crystal, space group, system, theory, result
hexagonal Zn4Ga2O7, #194, +0.75% [11-20] uniaxial strain, GGA-PBEsol, a-axis lattice constant 3.195 Å; c-axis lattice parameter 32.89 Å; ρ 5.822 g cm⁻³; mean nearest-neighbor separation 1.957 Å; shortest Ga–X distance (X in the first shell) 1.849 Å; longest Ga bond length in the first coordination shell 2.086 Å
orthorhombic Ni3AgZn4, #65, -, GGA-PBEsol, density of states N(E) averaged over approximately E_F ± 0.2 eV 0.388 states/eV per atom
orthorhombic ordered InP0.4As0.6, #44, -, PET-MAD-S 1.6+D3(BJ) (machine-learned potential), formation enthalpy -0.36 eV/atom
Pb2ZrHfO6, P4mm, on the lattice of Pb2ZrTiO6, GGA-PBEsol, mean nearest-neighbor separation 2.098 Å; average nearest-neighbor distance at the 5-coordinate Hf site 2.007 Å
Cd3STe2, I4/mmm, -, GGA-PBEsol, average volume per atom 24.9 A^3/atom
tetragonal BaSrOS, #123, -, MACE-MPA-0+D3(BJ) (machine-learned potential), "elastic stiffness c44 22.62 GPa; polycrystalline Poisson's ratio ν (Hill average) 0.254; polycrystalline longitudinal elastic wave velocity v_l 4.603 km/s; speed of sound (shear waves, polycrystal) 2.644 km/s; θ_D from elastic constants 300.4 K"
cubic K3ErI6, #225, -, GGA-PBE, magnetization M 0.30 μB/atom
TaW2Mo, P2/m, +1.5% biaxial strain in the (001) plane, GGA-PBEsol, a-axis lattice constant 2.798 Å; cell parameter along the b axis 4.560 Å; c-axis lattice parameter 5.191 Å; ρ 16.44 g cm⁻³; mean nearest-neighbor separation 2.709 Å; shortest Mo–X distance (X in the first shell) 2.711 Å